r²SCAN run on Gd4NiO4Se4 (space group C2/m, No. 12) finished: mean Bader charge (Gd) = 2.04 e, mean Bader charge (Ni) = 0.94 e, mean Bader charge (O) = -1.35 e, mean Bader charge (Se) = -0.93 e
r2SCAN+U run on CrV2(PO4)3 (space group C2/c) finished: mean Bader charge (Cr) = 1.98 e, mean Bader charge (V) = 2.06 e, mean Bader charge (P) = 3.90 e, mean Bader charge (O) = -1.48 e
r2SCAN+rVV10 run on Cs2RbNbTe4 (space group I-42m, No. 121) finished: mean Bader charge (Cs) = 0.77 e, mean Bader charge (Rb) = 0.80 e, mean Bader charge (Nb) = 1.39 e, mean Bader charge (Te) = -0.93 e
r2SCAN+U+rVV10 run on MoBrCl3 (space group P-1, No. 2) finished: mean Bader charge (Mo) = 1.89 e, mean Bader charge (Br) = -0.40 e, mean Bader charge (Cl) = -0.50 e
r²SCAN run on Y6PdSi2 (space group P-62m, No. 189) finished: mean Bader charge (Y) = 1.30 e, mean Bader charge (Pd) = -2.94 e, mean Bader charge (Si) = -2.44 e
r2SCAN+rVV10 run on C13H9NO2 (space group P21, No. 4) finished: mean Bader charge (C) = 0.24 e, mean Bader charge (H) = 0.08 e, mean Bader charge (O) = -1.19 e, mean Bader charge (N) = -1.39 e
r2SCAN+U run on Pr3MoO7 (space group P212121, No. 19) finished: mean Bader charge (Pr) = 2.22 e, mean Bader charge (Mo) = 2.64 e, mean Bader charge (O) = -1.33 e
r2SCAN+rVV10 run on RbHgUCl6 (space group P-31c, No. 163) finished: mean Bader charge (Rb) = 0.91 e, mean Bader charge (Hg) = 0.11 e, mean Bader charge (U) = 2.48 e, mean Bader charge (Cl) = -0.58 e
r²SCAN run on BaPtV2O8 (space group C2/m, No. 12) finished: mean Bader charge (Ba) = 1.71 e, mean Bader charge (Pt) = 1.82 e, mean Bader charge (V) = 2.24 e, mean Bader charge (O) = -1.00 e
r²SCAN run on Ti6Nb5Pt (space group Immm) finished: mean Bader charge (Ti) = 0.93 e, mean Bader charge (Nb) = -0.64 e, mean Bader charge (Pt) = -2.38 e
r2SCAN+rVV10 run on LaCuSnTeSe2 (space group Cmcm, No. 63) finished: mean Bader charge (La) = 1.76 e, mean Bader charge (Cu) = 0.20 e, mean Bader charge (Sn) = 0.94 e, mean Bader charge (Te) = -0.86 e, mean Bader charge (Se) = -1.02 e
r²SCAN run on NdCu9Sn4 (space group I4/mcm, No. 140) finished: mean Bader charge (Nd) = 1.56 e, mean Bader charge (Cu) = -0.18 e, mean Bader charge (Sn) = 0.01 e
r2SCAN+rVV10 run on MgIn3Bi2 (space group I41/amd) finished: mean Bader charge (Mg) = 1.48 e, mean Bader charge (In) = 0.06 e, mean Bader charge (Bi) = -0.83 e
r2SCAN+rVV10 run on CsAgScCl6 (space group C2) finished: mean Bader charge (Cs) = 0.90 e, mean Bader charge (Ag) = 0.86 e, mean Bader charge (Sc) = 2.02 e, mean Bader charge (Cl) = -0.63 e
r²SCAN run on BaCaRhIn2 (space group P4/mmm, No. 123) finished: mean Bader charge (Ba) = 1.02 e, mean Bader charge (Ca) = 1.25 e, mean Bader charge (Rh) = -1.37 e, mean Bader charge (In) = -0.45 e
r²SCAN run on Mg4Pd2Zn (space group P4/mmm, No. 123) finished: mean Bader charge (Mg) = 1.51 e, mean Bader charge (Pd) = -2.53 e, mean Bader charge (Zn) = -1.01 e